We ran rev-vdW-DF2 on substitutional Sn on the S site in freestanding 2H-MoS2 monolayer (remark: a lower bound, as the guest's own compounds aren't counted; not checked against measurements) and found that its neutral defect formation energy under Mo-rich conditions, with μ_Sn referenced to α-Sn is 1.46 eV and its neutral defect formation energy under S-rich conditions, with μ_Sn referenced to α-Sn is 2.80 eV.

When C_In defect in a free-standing InSe monolayer is calculated with rev-vdW-DF2 (remark: a lower bound, as the guest's own compounds aren't counted; not checked against measurements), the zero-charge formation energy under indium-rich conditions, with carbon from graphite is 4.86 eV and the zero-charge formation energy under selenium-rich conditions, with carbon from graphite is 3.98 eV.